Computed values

| compound | theory | shortest interatomic distance across the interface [Å] |
|---|---|---|
| Ti3Al(10-10) [P6_3/mmc] on a CrN(100) [Fm-3m] substrate | r2SCAN+rVV10 | 1.99 |